* CdZn2S2Se in P3m1, +2.4% biaxial strain in the (0001) plane, other dimensions held: PBE+D3(BJ) average electron effective mass 0.13 m_0